Computed values

[PBEsol] silicon (001) (clean, 2x1 reconstruction), band of the scissor of BH2 bonded to two Ge (one mode per cell) at the reacting site after the step BH3(g) → BH2* + H* (at the two atoms of one dimer (bare Ge and bare Ge)), slab model with a cell area of 2.4 nm² (remark: not checked against measurements; the product may have lower forms; rough, from few k-points): IR intensity per cell summed over both in-plane directions = 52 km/mol